DFT results

Pca21-phase HfO$_2$ with calcium on 3.12% of its cation sites, 1.56% of its O sites vacant to compensate and a further 3.12% vacant without compensation, stress-free, one SQS (Hf$_{31}$CaO$_{61}$), homogeneous switching, polar layers become spacers and spacers become polar by r²SCAN (remark: not checked against measurements) => energy difference between the reversed and initial states at fixed dopant positions 32.9 meV per formula unit
o-HfO$_2$ (Pca2₁, polar) with 3.12% of O sites vacant and uncompensated, (111) orientation, +2% equibiaxial strain, Hf$_{32}$O$_{62}$ simulation cell, homogeneous P reversal via polar/spacer layer role exchange by PBEsol (remark: not checked against measurements) => energy difference between the reversed and initial states at fixed dopant positions 15.5 meV per formula unit, P$_s$ = ΔP/2 along the c axis 49.9 μC/cm2